DFT results

| compound | space group | theory | average volume per atom [Å^3/atom] |
|---|---|---|---|
| monoclinic ScInSi<sub>2</sub>O<sub>7</sub> | C2/m | DFT-PBE | 12.1 |